Computed values

## sphalerite-type ZnS(110), clean surface, etch step *SH + *SH → *S + H2S(g) (H2S forming from SH and a neighbouring SH; once the site has reacted with 2 HF), in-plane supercell area: 1.22 nm2
HSE06-D3(BJ)//r2SCAN+rVV10 results
remark: not checked against measurements
desorption energy of the gaseous product: 0.80 eV

## Cl diffusion along the Σ3 (112)[1-10] symmetric tilt grain boundary in fcc Ir
DFT-PBEsol results
remark: the same calculation in r2SCAN missed its lab check
energy of the substitutional Cl above the most stable state of Cl there: 0.00 eV
energy of the pair of substitutional Cl and a vacancy on Ir sites above the most stable state of Cl there: 0.85 eV
energy of the Cl interstitial or interstitialcy above the most stable state of Cl there: 2.00 eV

## m-hafnium oxide, point defect Rh(Hf)
DD-RSH-CAM results
remark: less sure for a partly filled d or f shell; an unsure finite-size correction
transition level above valence band (-3/-5): 6.39 eV
transition level below conduction band (-3/-5): 0.45 eV

## a-In–Ga–Zn–O with cation ratio In:Ga:Zn = 1:3:6, Zn atom (bonded to 4 O; to 5 O without the defect; 3.85 Å from the defect) at an O vacancy (charge 0; the missing O was bonded to 1 Ga and 3 Zn; nearest metals Zn at 1.4 Å, Ga at 1.6 Å, Zn at 2.4 Å, Zn at 2.6 Å and Zn at 3.3 Å)
HSE06 on r2SCAN geometries results
remark: such values missed their lab check; a learned potential made the glass; includes a lasting rearrangement of the glass
quadrupole coupling C_Q of ⁶⁷Zn: 11.6 MHz

## a-SiO2 with 4.1 OH/nm², reaction O-H* + O-GeCl3* → (O)2GeCl2* + HCl (later ligand exchange; following O-H* + GeCl4 → O-GeCl3* + HCl; the grafted Ge is bonded to one O of the surface), 1.45 nm² simulation cell
ωB97M-V//r2SCAN+rVV10 results
remark: not checked against measurements; one patch of a glass that a learned potential made
reaction energy (to the separated products): 0.70 eV
reaction energy (to the separated products, at the best site found): 0.57 eV
reaction energy (to the adsorbed products, before desorption): 0.43 eV
desorption energy of the gaseous product: 0.27 eV

## 4H-silicon carbide (P63mc), nearest-neighbor Ga(Si)–C(i) pair, 4H polytype, charge 0, spin 1/2, on the quasi-cubic site of Si, about Cs symmetry, nucleus: Ga with 5 C at 1.96 to 2.21 Å, part of the defect, 2.2 Å from the atom with the most spin
hybrid DFT (HSE06) results
remark: the isotropic part lacks core polarization
isotropic ⁶⁹Ga hyperfine coupling a: -7.50 MHz
axial ⁶⁹Ga hyperfine coupling b (A∥ = a + 2b): -1.43 MHz

## reaction SiH3CH3* → SiH2CH3* + H* on Si-terminated MnP-type RhSi(011) (axes b < a < c) precovered with 8.8 CH3 per nm², periodic surface cell of 1.58 square nanometres
harmonic transition-state theory on RPBE//rev-vdW-DF2 results
remark: the layer rearranges into a lower form than its reference; the layer has a lower arrangement that the search missed; the barrier may be too high, as the path starts above the reactants' lowest state; counts from the reactant's rearranged layer; the top may be too high, as its layer is in a higher form than the reactant's; the search may have missed a lower arrangement of the layer; the reactant is unbound in this method, so this means little
log10 of the forward rate constant in s⁻¹ (200 °C): -13.5
log10 of the forward rate constant in s⁻¹ (300 °C): -9.4
log10 of the forward rate constant in s⁻¹ (400 °C): -6.6

## Sr-Sn co-doped wurtzite GaN with 12.5% Sr and 12.5% Sn on the cation sites, unstressed, one Ga36Sr6Sn6N48 SQS, uniform polarity inversion across the flat-layer hexagonal state
r2SCAN+rVV10 results
remark: this method missed its lab check; real films switch at far lower fields
intrinsic coercive field from the path's steepest slope (forward): 36.1 MV/cm
intrinsic coercive field from the path's steepest slope (backward): 33.6 MV/cm